DFT results

the reaction MoH2(EtCp)2(g) + 7 HCHO(g) → Mo(s) + 7 C2H2(g) + 7 CO(g) + 10 H2(g); r²SCAN+rVV10//rev-vdW-DF2 (remark: this method missed its lab check, putting depositions too far uphill); electronic energy of reaction: 21.90 eV; reaction free energy ΔG(T = 200 °C, pi = 1 bar for each gas): 8.64 eV; reaction free energy ΔG(T = 300 °C, pi = 1 bar for each gas): 6.36 eV; reaction free energy ΔG(T = 400 °C, pi = 1 bar for each gas): 4.06 eV
reaction Ru(acac)3(g) + 1/2 Si2H6(g) → RuSi(s) + 3 CH3CHO(g) + 3 C2H4(g) + 3 CO(g), acac: acetylacetonate; rev-vdW-DF2 (remark: this method missed its lab check, putting depositions too far uphill); electronic energy of reaction: 4.45 eV; reaction free energy ΔG(T = 200 °C, pi = 1 bar for each gas): -1.87 eV; reaction free energy ΔG(T = 300 °C, pi = 1 bar for each gas): -3.08 eV; reaction free energy ΔG(T = 400 °C, pi = 1 bar for each gas): -4.28 eV
reaction Ru(cymene)(chd)(g) + 2 CH3CH(CH3)OH(g) → Ru(s) + C6H6(g) + 2 CH3C(CH3)O(g) + 5 C2H4(g), chd: 1,3-cyclohexadiene, cymene: p-cymene; rev-vdW-DF2 (remark: this method missed its lab check, putting depositions too far uphill); electronic energy of reaction: 3.73 eV; reaction free energy ΔG(T = 200 °C, pi = 1 bar for each gas): -0.94 eV; reaction free energy ΔG(T = 300 °C, pi = 1 bar for each gas): -1.81 eV; reaction free energy ΔG(T = 400 °C, pi = 1 bar for each gas): -2.66 eV
reaction 6 Al(CH3CH(CH2)CH3)3(g) + 1/2 [ScCl3]2(g) → Al3Sc(s) + 3 Al(CH3CH(CH2)CH3)2Cl(g) + 12 CH3C(CH2)CH3(g) + 6 H2(g); optB88-vdW//rev-vdW-DF2 (remark: this method missed its lab check, putting depositions too far uphill); electronic energy of reaction: 8.68 eV; reaction free energy ΔG(T = 200 °C, pi = 1 bar for each gas): -3.24 eV; reaction free energy ΔG(T = 300 °C, pi = 1 bar for each gas): -5.36 eV; reaction free energy ΔG(T = 400 °C, pi = 1 bar for each gas): -7.49 eV
the reaction IrCl(CO)3(g) + 1/6 (CH3)2NNH2(g) → Ir(s) + 1/3 HCN(g) + 3 CO(g) + HCl(g); RPBE//rev-vdW-DF2 (remark: this method missed its lab check, putting depositions too far uphill); electronic energy of reaction: 2.45 eV; reaction free energy ΔG(T = 200 °C, pi = 1 bar for each gas): 0.11 eV; reaction free energy ΔG(T = 300 °C, pi = 1 bar for each gas): -0.32 eV; reaction free energy ΔG(T = 400 °C, pi = 1 bar for each gas): -0.75 eV
reaction 1/2 [RhCl(CO)2]2(g) + 1/2 HCOOH(g) → Rh(s) + 1/2 CO2(g) + 2 CO(g) + HCl(g); r²SCAN+rVV10//rev-vdW-DF2 (remark: this method missed its lab check, putting depositions too far uphill); electronic energy of reaction: 1.78 eV; reaction free energy ΔG(T = 200 °C, pi = 1 bar for each gas): -0.04 eV; reaction free energy ΔG(T = 300 °C, pi = 1 bar for each gas): -0.37 eV; reaction free energy ΔG(T = 400 °C, pi = 1 bar for each gas): -0.71 eV
reaction Ni(iPr-amd)2(g) + 2 SiH4(g) → NiSi2(s) + 2 CH3CH(CH3)NCHCH3(g) + 2/3 CH3CHCH2(g) + 2 CH3CN(g) + 5 H2(g), iPr-amd: N,N'-diisopropylacetamidinate; r²SCAN+rVV10//rev-vdW-DF2 (remark: this method missed its lab check, putting depositions too far uphill); electronic energy of reaction: 1.76 eV; reaction free energy ΔG(T = 200 °C, pi = 1 bar for each gas): -3.66 eV; reaction free energy ΔG(T = 300 °C, pi = 1 bar for each gas): -4.64 eV; reaction free energy ΔG(T = 400 °C, pi = 1 bar for each gas): -5.62 eV
MoSi₂ deposition via Mo(PF₃)₆(g) + Si₂H₆(g) → MoSi₂(s) + 6 PF₃(g) + 3 H₂(g); optB88-vdW//rev-vdW-DF2 (remark: this method missed its lab check, putting depositions too far uphill); electronic energy of reaction: 1.65 eV; reaction free energy ΔG(T = 200 °C, pi = 1 bar for each gas): -3.69 eV; reaction free energy ΔG(T = 300 °C, pi = 1 bar for each gas): -4.69 eV; reaction free energy ΔG(T = 400 °C, pi = 1 bar for each gas): -5.68 eV
the reaction Co(acac)2(g) + Al(C2H5)3(g) → CoAl(s) + 6 C2H4(g) + 4 CO(g) + 5/2 H2(g), acac: acetylacetonate; RPBE//rev-vdW-DF2 (remark: this method missed its lab check, putting depositions too far uphill); electronic energy of reaction: 6.30 eV; reaction free energy ΔG(T = 200 °C, pi = 1 bar for each gas): -2.11 eV; reaction free energy ΔG(T = 300 °C, pi = 1 bar for each gas): -3.62 eV; reaction free energy ΔG(T = 400 °C, pi = 1 bar for each gas): -5.12 eV
reaction Ru(s) + RuO4(g) → 2 RuO2(s); optB88-vdW//rev-vdW-DF2 (remark: this method missed its lab check, putting depositions too far uphill); electronic energy of reaction: -4.13 eV; reaction free energy ΔG(T = 200 °C, pi = 1 bar for each gas): -3.00 eV; reaction free energy ΔG(T = 300 °C, pi = 1 bar for each gas): -2.77 eV; reaction free energy ΔG(T = 400 °C, pi = 1 bar for each gas): -2.55 eV
the reaction 3 IrF6(g) + 19/2 SiH3N(CH3)2(g) → Ir3Si5(s) + 9/2 SiF4(g) + 19/2 HN(CH3)2(g) + 19/2 H2(g); optB88-vdW//rev-vdW-DF2 (remark: this method missed its lab check, putting depositions too far uphill); electronic energy of reaction: -43.19 eV; reaction free energy ΔG(T = 200 °C, pi = 1 bar for each gas): -48.48 eV; reaction free energy ΔG(T = 300 °C, pi = 1 bar for each gas): -49.64 eV; reaction free energy ΔG(T = 400 °C, pi = 1 bar for each gas): -50.79 eV
reaction 3 Rh(C2H4)2Cp(g) + 4 SiH3CH3(g) → Rh3Si4(s) + 3 CpH(g) + 8 C2H4(g) + 13/2 H2(g); rev-vdW-DF2 (remark: this method missed its lab check, putting depositions too far uphill); electronic energy of reaction: -0.98 eV; reaction free energy ΔG(T = 200 °C, pi = 1 bar for each gas): -8.20 eV; reaction free energy ΔG(T = 300 °C, pi = 1 bar for each gas): -9.56 eV; reaction free energy ΔG(T = 400 °C, pi = 1 bar for each gas): -10.91 eV